{"compound": "Cu3PSe4", "space_group": "I-42m", "method": "r2SCAN shifted to the HSE06 gap", "n⊥c (λ = 589 nm)": 3.06, "real part of the refractive index for E ∥ c at 589 nm": 3.47}
{"compound": "GaNi4Yb", "space_group": "Cmmm", "method": "r2SCAN", "per-atom electron population of the occupied Ga(4s) states": 1.2, "occupied Ga 4s band center relative to the Fermi level [eV]": -7.46, "per-atom electron population of the occupied Ga(4p) states": 2.5, "occupied Ga 4p band center relative to the Fermi level [eV]": -3.61}
{"compound": "Np2CuLi3S6", "space_group": "C2/m", "method": "r2SCAN", "cell volume per atom [Å3/atom]": 19.4}
{"compound": "VNbAg2S4", "space_group": "P-6m2", "method": "HSE06", "calculated Eg^dir [eV]": 0.37}
{"compound": "La2Rh3PdSn4", "space_group": "P-4m2", "method": "r2SCAN", "absorption cross section per particle volume (C_abs/V) for a small sphere immersed in water, 400 to 700 nm [μm²/μm³]": 24, "absorption cross section per particle volume (C_abs/V) for a small sphere immersed in water, 700 to 1350 nm [μm²/μm³]": 7.9}
{"compound": "Al2PbS4", "space_group": "Cccm", "method": "r2SCAN", "compression modulus [GPa]": 40}
{"compound": "TlFeBr5", "space_group": "P-1", "method": "r2SCAN+U+rVV10", "m*h (18° off [110]) [m_e]": 3.4, "m*h (21° off [1−11]) [m_e]": 6.3, "hole effective mass at 16° from the c* axis [m_e]": 8.9}
{"compound": "CaCu4Si2", "space_group": "Cmmm", "method": "r2SCAN", "absorption cross section per particle volume (C_abs/V) for a small sphere immersed in water, 400 to 700 nm [μm²/μm³]": 23, "absorption cross section per particle volume (C_abs/V) for a small sphere immersed in water, 700 to 1350 nm [μm²/μm³]": 7.1}